First-principles data

compound; symmetry; theory; electrons per atom (filled shells, Ge 4s); band centre from the Fermi level (filled shells, Ge 4s) [eV]; electrons per atom (filled shells, Ge 4p); band centre from the Fermi level (filled shells, Ge 4p) [eV]
BaIn2Ge; Cmcm; DFT-r2SCAN; 1.4; -8.70; 3.0; -3.11